When HfSnSe2Te2 [P3m1] is calculated with vdW-DF3-opt2, the D(E) averaged from about 0.4 eV below to about 0.4 eV above EF is 0.249 states/eV per atom.
When Al2Au3 [No. 62] is calculated with DFT (LDA), the D(E) averaged from about 0.4 eV below to about 0.4 eV above EF is 0.234 states/eV per atom.
We ran DFT-PBEsol on the point defect Sn_{Sb} (next to 2 Nb and 8 Ti) in CrNb2Ti8Sb5 [No. 5] (on 1 of 10 sublattice sites) and found that its D(E) averaged from about 0.4 eV below to about 0.4 eV above EF is 0.912 states/eV per atom.
We ran DFT (r2SCAN) on IrCrTi2 [No. 123] and found that its D(E) averaged from about 0.4 eV below to about 0.4 eV above EF is 0.726 states/eV per atom, its Voigt–Reuss–Hill shear modulus is 94.79 GPa, its Young's modulus (Voigt–Reuss–Hill average) is 247.7 GPa, its elastic stiffness coefficient c11 is 343.8 GPa, its elastic stiffness coefficient c12 is 155.6 GPa and its elastic stiffness coefficient c13 is 138.0 GPa.
When the point defect Nb_{Mo}^0 (next to 8 Mo) in Mo8Nb [No. 139] (27-atom simulation cell) is calculated with rev-vdW-DF2, the D(E) averaged from about 0.4 eV below to about 0.4 eV above EF is 0.616 states/eV per atom.
We ran MS-PBEl on Zr4InGe [P4/mcc] and found that its D(E) averaged from about 0.4 eV below to about 0.4 eV above EF is 0.902 states/eV per atom.
We ran r2SCAN+SOC on ordered La3Sn0.5Ge0.5 [No. 123] and found that its D(E) averaged from about 0.4 eV below to about 0.4 eV above EF is 1.131 states/eV per atom.
When a neutral Fe vacancy (site 4 of 6) in Fe13Ga9 [C2/m] (44-atom cell) is calculated with DFT (r2SCAN), the D(E) averaged from about 0.4 eV below to about 0.4 eV above EF is 0.506 states/eV per atom, the spin polarisation in the vicinity of the Fermi level is -38.50 %, the net magnetic moment of the simulation cell (spin only) is 63.02 Bohr magnetons and the maximum site-projected spin moment is 2.802 Bohr magnetons.